Calculated properties

formula & symmetry & case & functional & total magnetization of the cell [Bohr magnetons] & largest local spin magnetic moment μ$_{spin}$ [Bohr magnetons] \\
\hline
TiVO$_4$ & P1 & Va$_\text{V}^{×}$ center, 36-atom supercell & PBEsol & 0.993 & 0.274 \\